| Crystal | Space group | System | Functional | Remark | Result |
|---|---|---|---|---|---|
| face-centered cubic gold | - | +1.5% (111) biaxial strain | DFT (r2SCAN) | doubtful | energy relative to the unstrained cell 0.727 meV/atom |
| Ti2FeCo2 | Immm | +2% uniaxial strain along [001] | vdW-DF2 | - | net moment 0.23 μB per atom |
| MnFe2Ni | P4/mmm | - | MEAM (force field) | - | bulk modulus 162 GPa |
| NiCoRuSi6 | Imm2 | - | MACE-MPA-0 (machine-learned potential) | - | volume 13.9 Å³ per atom |
| Zn3Ba2 | R-3m | - | MACE-MPA-0 (machine-learned potential) | - | energy of formation -0.13 eV per atom |
| CuAg2FeO4 | P2/m | under +2.25% shear between [010] and [001] | PET-OMat-S (machine-learned potential) | doubtful: it relaxed to a cell whose proportions differ from the given one's by over 8% | energy relative to the unstrained cell 0.306 meV/atom; shear stress 0.358 GPa |
| Ga2CdAsPO7 | R3 | - | SevenNet-0+D3(BJ) (machine-learned potential) | - | lowest optical phonon at the zone centre (negative if imaginary) -80.07 cm⁻¹ |
| Au3AgNi8 | P-6m2 | - | DFT (PBEsol) | - | density 12.60 g/cm³; mean distance to the nearest neighbour 2.456 Å; lattice constant a 4.218 Å; lattice constant c 9.995 Å; mean distance from the Au site to its 11 nearest neighbours 2.612 Å |
| B7P4Sb3 | R3m | - | rSCAN | doubtful: it includes the strain energy of another functional's geometry | energy of formation 0.03 eV per atom |
| WMnP2 | P63/mmc | - | DFT-LDA | - | energy of formation -0.59 eV per atom |
| Ru4LaCaGe4 | P4/mmm | cell parameters taken from CaLaCo4Ge4 | rev-vdW-DF2 | - | density of states within about 0.2 eV of the Fermi level 0.686 states/eV per atom |
| HfTaCSi | R3m | - | DFT (r2SCAN) | - | volume 14.7 Å³ per atom |
| SnHfTe4 | C2/m | - | rev-vdW-DF2 | doubtful | density of states within about 0.2 eV of the Fermi level 0.433 states/eV per atom |
| Ca2Ir4ZnSi3 | P-4m2 | - | DFT (r2SCAN) | - | bulk modulus 162 GPa |
| AlRhIrMg | F-43m | - | SOGGA | - | lowest optical phonon at the zone centre (negative if imaginary) 178.4 cm⁻¹ |
| SnPb5S5Se | Pm | uniaxially strained by +2% along [100] | hybrid DFT (HSE06) | - | longest distance from Se to its first shell of neighbours 3.167 Å |